According to r²SCAN+D3(BJ), a neutral P vacancy (next to 1 Ga and 3 In) in In3GaP3As [Amm2] (32-atom cell, from the pure elements) has an E_form of 2.86 eV.

At the N12 level, neutral Ca_Al in CaPt2AlGe [P4/nmm] (30 atoms per supercell, pure elements as reference) (remark: doubtful: it includes the strain energy of another functional's geometry) shows an E_form of 1.41 eV.

At the r²SCAN+SOC level, neutral V_Ti (site 2 of 2) in Ta5Ti3C8 [C222] (32 atoms per supercell, pure elements as reference) (remark: doubtful: it includes the strain energy of another functional's geometry) shows an E_form of 5.91 eV.

At the DFT (PBEsol) level, neutral V_S in Sr3SSe2 [Immm] (30 atoms per supercell, pure elements as reference) shows an E_form of 4.76 eV.

At the MACE-MPA-0 (machine-learned potential) level, a neutral Pd-on-Zr antisite (next to 5 Ge, 6 Pd and 4 Zr) in ZrPdGe [P21/m] (36-atom cell, from the pure elements) shows an E_form of 1.63 eV.

At the r2SCAN meta-GGA level, neutral O_i in cubic perovskite KTaO3 (40 atoms per supercell, pure elements as reference) (remark: doubtful: it includes the strain energy of another functional's geometry) shows an E_form of 2.13 eV.

According to r²SCAN-L, neutral Al_As in Ti6AlAs2 [P31m] (27 atoms per supercell, pure elements as reference) (remark: doubtful: it includes the strain energy of another functional's geometry) has an E_form of 2.18 eV.

According to r2SCAN meta-GGA, neutral O_i in NiCu5In2 [P4/mmm] (32 atoms per supercell, pure elements as reference) has an E_form of -0.49 eV.

According to HSE06 hybrid DFT, a neutral Ni vacancy in Sr2FeNiO6 [Fm-3m] (40-atom cell, from the pure elements) (remark: doubtful: it includes the strain energy of another functional's geometry) has an E_form of 7.58 eV.

According to DFT (PBEsol), neutral V_Zn in PtCu6Zn [P4/mmm] (32 atoms per supercell, pure elements as reference) has an E_form of 1.71 eV.

According to r²SCAN+rVV10, neutral V_F in MnTiF6 [R-3] (32 atoms per supercell, pure elements as reference) (remark: doubtful: it includes the strain energy of another functional's geometry) has an E_form of 5.50 eV.

According to PET-OMat-S (machine-learned potential), neutral Cu_Au (site 1 of 2) in Au3Cu5Sn8 [P-3m1] (48 atoms per supercell, pure elements as reference) has an E_form of 0.53 eV.

According to DFT-LDA, a neutral Cd vacancy (site 4 of 4) in Cd4Zn2S5Se [P3m1] (36-atom cell, from the pure elements) (remark: doubtful: it includes the strain energy of another functional's geometry) has an E_form of 4.06 eV.

According to MACE-MPA-0 (machine-learned potential), neutral V_Ga in Ti2Ru3Ga [P4/mmm] (24 atoms per supercell, pure elements as reference) has an E_form of 2.79 eV.

At the PET-OMat-S (machine-learned potential) level, neutral V_W in Ta3W [R-3m] (in the tungsten-rich limit, using a cell of 32 atoms) shows an E_form of 3.55 eV.

At the DFT (PBEsol) level, neutral Zn_Y in Y2Co3ZnGe4 [P-4m2] (30 atoms per supercell, pure elements as reference) shows an E_form of 3.84 eV.